Pt on Al's site in wurtzite AlN (P63mc) (charge -3, atom: N with 3 Al at 1.78 to 1.82 Å and 1 Pt at 2.10 Å, 2.1 Å from the defect) was studied in DFT-r2SCAN, where its Bader charge of N (ground state) equals -2.10 e and its change in the Bader charge of N (from the perfect crystal) equals 0.30 e.

oxygen vacancy with incorporated sulfur near the interface between amorphous Al2O3 and the amorphous InGaZnO4 beneath it (2.4 angstroms inside the InGaZnO4 (amorphous) from interface 1) was studied in HISS (remark: one site in one model; a metastable level in HSE06; the glass itself may hold the carrier; includes a wider rearrangement of the stack; the same calculation in HSE06 missed its lab check), where its transition level above valence band of amorphous InGaZnO4 (+3/+2) equals 0.95 eV and its transition level above valence band of amorphous InGaZnO4 (+2/+1) equals 3.28 eV.

Within r2SCAN+rVV10//rev-vdW-DF2, the reaction ScHCp2* → ScCp2* + H* on Al/Sc-terminated Al3Sc(111) (remark: the same calculation in rev-vdW-DF2 missed its lab check) is found to have an activation barrier from the adsorbed reactant of 0.16 eV.

the gas-phase reaction Al(CH3CH(CH2)CH3)2(hfac) → Al(CH3CH(CH2)CH3)(hfac)(CH3) + CH3CHCH2 (hfac: hexafluoroacetylacetonate) was studied in r2SCAN+rVV10//PBE0-D3(BJ) (remark: not checked against measurements), where its reaction enthalpy at 298 K equals 80.5 kJ/mol.